Calculations on trigonal Co6InGa5 [P-3m1] (gap: HSE06) with Meep, on r2SCAN yield a mask's difference in best focus between two pitches of 6.0 nm and a contrast of the mask's dense lines of 93.5 %. Calculations on tetragonal MgRuSn4 [I4/mcm] (gap: HSE06) with Meep, on PBEsol yield a mask's difference in best focus between two pitches of 16.0 nm and a contrast of the mask's dense lines of 91.8 %. Calculations on tetragonal YHf2Ru3 [P4/mmm] (gap: HSE06) with Meep, on PBEsol yield a mask's difference in best focus between two pitches of 7.7 nm and a contrast of the mask's dense lines of 92.7 %. With Meep, on r2SCAN, we obtain for monoclinic Ti2FeSi2 [C2/m] (gap: HSE06) a mask's difference in best focus between two pitches of 5.6 nm and a contrast of the mask's dense lines of 95.9 %. With an index that was given by hand, we obtain for orthorhombic AgAsSe [Pnma] (gap: HSE06) (remark: with an index that was given by hand) a mask's difference in best focus between two pitches of 11.5 nm, a thickness for an optical density of 3 at 193 nm of 72 nm, a contrast of the mask's dense lines of 94.8 %, a film's refractive index n at 193 nm of 1.15 and a film's extinction coefficient k at 193 nm of 1.55. With Meep, on r2SCAN, we obtain for hexagonal YRu3B2 [P6/mmm] (gap: HSE06) a mask's difference in best focus between two pitches of 6.0 nm and a contrast of the mask's dense lines of 97.5 %. With Meep, on r2SCAN, we obtain for cubic Co21B6Sb2 [Fm-3m] (gap: HSE06) a mask's difference in best focus between two pitches of 6.2 nm and a contrast of the mask's dense lines of 95.7 %. With Meep, on r2SCAN+rVV10, we obtain for tetragonal Cu2ZnGeTe4 [I-4] (gap: HSE06) a mask's difference in best focus between two pitches of 7.7 nm and a contrast of the mask's dense lines of 93.8 %.